compound & symmetry & system & theory & remark & classical thermal barrier for electron capture from the 1D configuration-coordinate model, starting charge state +2 [eV] & Marcus-theory energy barrier to electron capture, initial charge +2 [eV] \\
\hline
bixbyite In2O3 & Ia-3 & Mg on In's site next to a vacancy of O, on the In site with 6 O neighbours at a mean 2.19 Å, net spin 1 μB at charge +2 and 0 μB at charge +1, in a metastable form at charge +1 & r2SCAN & one charge would lose its carrier to a band; depends on the cell's size; from an extrapolated curve; such barriers missed their lab check, and real ones can be far lower & 1.12 & 1.94 \\